Simulation summary

compound	system	theory	remark	result
amorphous In-Ga-Zn oxide (In:Ga:Zn = 1:3:2)	Ga atom (bonded to 5 O at 1.85 to 2.10 Å), defect-free, quenched sample 4	LAK on r²SCAN geometries	such values missed their lab check; a learned potential made the glass	C_Q (e²qQ/h) of ⁷¹Ga -17.1 MHz
amorphous InGaZnO4 (a-InGaZnO4)	Ga atom (bonded to 4 O at 1.83 to 1.84 Å), quenched structure 6, no defects	r²SCAN with semicore states	such values missed their lab check; a learned potential made the glass	C_Q (e²qQ/h) of ⁷¹Ga 10.2 MHz
a-InGaZnO (In:Ga:Zn = 1:1:4)	Ga atom (bonded to 5 O; 3.62 Å from the defect) at an O vacancy (charge +2; the missing O was bonded to 1 In and 3 Zn; nearest metals Zn at 2.4 Å, Zn at 2.4 Å, Zn at 2.4 Å, In at 2.6 Å and Zn at 3.1 Å)	LAK on r²SCAN geometries	such values missed their lab check; a learned potential made the glass; includes a lasting rearrangement of the glass	C_Q (e²qQ/h) of ⁷¹Ga 20.1 MHz
amorphous GaZnO_x (Ga/Zn = 2/1)	Ga atom (bonded to 4 O at 1.81 to 1.87 Å), quenched structure 2, no defects	HSE06 on r²SCAN geometries	such values missed their lab check; a learned potential made the glass	C_Q (e²qQ/h) of ⁷¹Ga 16.9 MHz
a-InGaZnO (In:Ga:Zn = 1:4:1)	Ga atom (bonded to 4 O; 2.79 Å from the defect) at an O vacancy holding two H (charge +2; as one H on metal and a hydroxyl; the missing O was bonded to 1 In and 2 Ga; nearest metals Ga at 1.6 Å, Ga at 2.0 Å, In at 2.6 Å, Ga at 3.2 Å and Ga at 3.3 Å)	r²SCAN	such values missed their lab check; a learned potential made the glass	C_Q (e²qQ/h) of ⁷¹Ga 17.6 MHz; electric-field-gradient (EFG) asymmetry η 0.81
a-InGaZnO (In:Ga:Zn = 1:1:2)	Ga atom (bonded to 4 O at 1.82 to 1.84 Å), quenched structure 5, no defects	r²SCAN with semicore states	such values missed their lab check; a learned potential made the glass	C_Q (e²qQ/h) of ⁷¹Ga -8.2 MHz
a-InGaZnO (In:Ga:Zn = 4:1:1)	Ga atom (bonded to 4 O at 1.82 to 1.90 Å), quenched structure 3, no defects	r²SCAN with semicore states	such values missed their lab check; a learned potential made the glass	C_Q (e²qQ/h) of ⁷¹Ga 18.2 MHz
a-InGaZnO (In:Ga:Zn = 2:2:1)	Ga atom (bonded to 5 O at 1.84 to 2.24 Å), quenched structure 1, no defects	r²SCAN	such values missed their lab check; a learned potential made the glass	C_Q (e²qQ/h) of ⁷¹Ga -18.2 MHz; electric-field-gradient (EFG) asymmetry η 0.89
a-InGaZnO (In:Ga:Zn = 2:3:1)	Ga atom (bonded to 4 O; 2.77 Å from the defect) at interstitial H (charge +1; as a hydroxyl; nearest metals Ga at 2.4 Å, Ga at 2.5 Å, Ga at 2.8 Å, Ga at 2.8 Å and In at 3.2 Å)	LAK on r²SCAN geometries	such values missed their lab check; a learned potential made the glass	C_Q (e²qQ/h) of ⁷¹Ga 10.2 MHz
amorphous Ga2O3 (a-Ga2O3)	Ga atom (bonded to 5 O; 2.69 Å from the defect) at an O vacancy holding two H (charge +2; as one H on metal and a hydroxyl; the missing O was bonded to 3 Ga; nearest metals Ga at 1.8 Å, Ga at 1.8 Å, Ga at 2.6 Å, Ga at 3.1 Å and Ga at 3.5 Å)	LAK on r²SCAN geometries	such values missed their lab check; a learned potential made the glass	C_Q (e²qQ/h) of ⁷¹Ga 23.9 MHz
amorphous In-Ga-Zn oxide (In:Ga:Zn = 2:1:2)	Ga atom (bonded to 4 O; 3.90 Å from the defect) at an O vacancy (charge 0; the missing O was bonded to 1 In, 1 Ga and 2 Zn; nearest metals Zn at 1.5 Å, Ga at 1.7 Å, In at 1.9 Å, Zn at 2.6 Å and Zn at 3.6 Å)	LAK on r²SCAN geometries	such values missed their lab check; a learned potential made the glass	C_Q (e²qQ/h) of ⁷¹Ga -7.0 MHz
amorphous InGaO_x (In/Ga = 3/1)	Ga atom (bonded to 4 O at 1.78 to 1.88 Å), quenched structure 4, no defects	LAK on r²SCAN geometries	such values missed their lab check; a learned potential made the glass	C_Q (e²qQ/h) of ⁷¹Ga 28.0 MHz
amorphous InGaO_x (In/Ga = 1/2)	Ga atom (bonded to 5 O; 2.61 Å from the defect) at an O vacancy (charge +2; the missing O was bonded to 1 In and 2 Ga; nearest metals Ga at 2.1 Å, In at 2.1 Å, Ga at 2.2 Å, Ga at 2.6 Å and Ga at 3.4 Å)	LAK on r²SCAN geometries	such values missed their lab check; a learned potential made the glass; includes a lasting rearrangement of the glass; the sign means little, as η is near 1	C_Q (e²qQ/h) of ⁷¹Ga -6.1 MHz
amorphous GaZnO_x (Ga/Zn = 1/1)	Ga atom (bonded to 4 O at 1.78 to 1.90 Å), quenched structure 1, no defects	HSE06 on r²SCAN geometries	such values missed their lab check; a learned potential made the glass	C_Q (e²qQ/h) of ⁷¹Ga -23.7 MHz
amorphous In-Ga-Zn oxide (In:Ga:Zn = 2:1:1)	Ga atom (bonded to 5 O at 1.83 to 2.00 Å), defect-free, quenched sample 4	HSE06 on r²SCAN geometries	such values missed their lab check; a learned potential made the glass; the sign means little, as η is near 1	C_Q (e²qQ/h) of ⁷¹Ga 12.9 MHz
amorphous Ga-Zn oxide (Ga:Zn = 5:1)	Ga atom (neighbours O at 1.85, 1.87 and 1.89 Å; H at 1.54 Å; nearest metal Ga at 3.02 Å; 1.54 Å from the defect) at interstitial H (charge -1; as H on metal; nearest metals Ga at 1.5 Å, Ga at 1.8 Å, Ga at 3.0 Å, Ga at 3.1 Å and Ga at 3.2 Å)	r²SCAN	such values missed their lab check; a learned potential made the glass; usually not the lowest form at this charge	C_Q (e²qQ/h) of ⁷¹Ga -16.3 MHz; electric-field-gradient (EFG) asymmetry η 0.30